DFT results

crystal & symmetry & system & theory & remark & formation enthalpy [eV] \\
\hline
Cd2HgSTe2 & I-4m2 & neutral antisite Cd on the Te sublattice, supercell size: 30 atoms, reference: pure elements & PBEsol+D3 & doubtful: it includes the strain energy of another functional's geometry & 2.28 \\